DFT results

GW (G0W0 from HSE06) predicts that Mg2GaVO6 [R3] (on the lattice of Mg2InVO6) has a calculated smallest valence-to-conduction band gap at the same k-point of 4.362 eV.
MACE-MPA-0 (machine-learned potential) predicts that Rh5Pd2Zn [I4/mmm, no. 139] has a lowest zone-center optical phonon frequency (negative if imaginary) of 102.5 1/cm.
AM05 gives HfSiO4 [I41/amd] (+0.5% uniaxial strain along [001]) (remark: doubtful) a CBM effective mass of 3.02 mₑ.
MACE-MPA-0 (machine-learned potential) predicts that Pb2SnZr3O9 [Cmmm, no. 65] has a lowest zone-center optical phonon frequency (negative if imaginary) of -149.6 1/cm.
TM gives Nb5Mn [Cmmm, no. 65] an electronic density of states near the Fermi level (within about 0.2 eV) of 0.989 states/eV per atom.
PET-OMAD-S (machine-learned potential) gives ScInSe2 [R3m, no. 160] a shear modulus (VRH average) of 22.76 GPa, a Young's modulus (Voigt–Reuss–Hill average) of 58.03 GPa, an elastic modulus C11 of 68.57 GPa, an elastic modulus C12 of 25.59 GPa, an elastic modulus C13 of 27.69 GPa and an elastic modulus C33 of 91.01 GPa.
DFT (LDA) predicts that HgSnS [Cmcm, no. 63] (under 1 GPa) has an electronic density of states near the Fermi level (within about 0.2 eV) of 0.107 states/eV per atom.
MACE-MPA-0 (machine-learned potential) gives Hf4Au4BiSb3 [Fmm2, no. 42] (remark: doubtful: it includes the strain energy of another functional's geometry) a formation enthalpy of -0.30 eV per atom.
DFT-PBEsol predicts that ordered YSc0.5Ga0.5N2 [C2/m, no. 12] has a volumetric mass density of 5.846 g/cc, an avg. NN distance rNN of 2.250 Å, a cell length a of 10.68 Å, a unit cell dimension b of 3.255 Å, a unit-cell parameter c of 5.762 Å and a lattice angle β of the conventional cell of 98.48 °.
GW (G0W0 from r²SCAN) predicts that In2GaBNP3 [P1, no. 1] ((010) plane strained biaxially by -2%) has a calculated smallest valence-to-conduction band gap at the same k-point of 0.640 eV.
DFT-HSE06 gives Co3AlCu2 [Amm2, no. 38] (remark: doubtful: it includes the strain energy of another functional's geometry) a formation enthalpy of -0.09 eV per atom.
PET-MAD-S 1.6+D3(BJ) (machine-learned potential) predicts that tetradymite-type Bi2Te2Se (+4.5% axial strain along [11-20] at fixed cross-section) has a strain energy per atom of 12.29 meV/atom and a σ_uniaxial (tensile > 0) of 2.551 GPa.
SevenNet-l3i5 (machine-learned potential) gives Mg8SnSi3O16 [Pm] a volume of 11.1 Å³ per atom.
MACE-MPA-0 (machine-learned potential) predicts that HfNb2Mo [Immm, no. 71] has a volume of 18.3 Å³ per atom.
PET-OMat-S (machine-learned potential) gives Hf6AlGaN [P3m1, no. 156] a formation enthalpy of -0.61 eV per atom.
DFT-PBEsol gives Rb4HgP2 [R-3m, no. 166] a formation enthalpy of -0.35 eV per atom.
DFT (LDA) predicts that InBi [P-6m2] (-1% uniaxial strain along [0001]) (remark: doubtful: the k-mesh, or the interpolation on it, may be too coarse) has an electronic density of states near the Fermi level (within about 0.2 eV) of 0.555 states/eV per atom.
DFT-PBEsol predicts that YLuCu4O8 [I-4, no. 82] has a formation enthalpy of -1.76 eV per atom.
DFT-r2SCAN gives Ni3Al5 [C2/m, no. 12] an electronic density of states near the Fermi level (within about 0.2 eV) of 0.295 states/eV per atom.
LDA+SOC predicts that CrOsCo4Al2 [R-3m] has a net magnetization of 0.89 Bohr magnetons per atom.
GFN1-xTB (tight binding) gives GeSi3C3Sn [P3m1, no. 156] an electronic density of states near the Fermi level (within about 0.4 eV) of 0.100 states/eV per atom.
HSE06+D3(BJ) predicts that VBr3 [C2/m, no. 12] (spin-paired calculation) has an energy relative to the ferromagnetically initialized configuration of 1574 meV per V atom.
DFT-r2SCAN predicts that Zr2Si [I4/mcm, no. 140] (uniaxial [001] strain of -0.75%) has a ⟨ε⊥⟩ of 0.179 %.
DFT-PBEsol predicts that BiInSe2 [R-3m, no. 166] has a calculated energy gap of 0.00 eV.